| compound | symmetry | case | theory | result |
|---|---|---|---|---|
| tetragonal MoW$_6$Nb | P4/mmm | tantalum-on-niobium substitution, on 1 of 4 sublattice sites | r2SCAN meta-GGA | cell length a 4.498 Å; unit-cell edge length c 6.362 Å; mean dopant-site bond length (CN = 8) 2.766 Å; volume change per atom 0.000 % |
| triclinic Al$_3$Ba$_2$ | P-1 | zinc-on-aluminum substitution (site 1 of 2), on 1 of 18 sublattice sites | r2SCAN meta-GGA | cell length a 6.907 Å; cell parameter along the b axis 6.909 Å; unit-cell edge length c 7.742 Å; mean dopant-site bond length (CN = 4) 2.729 Å; volume change per atom -0.656 % |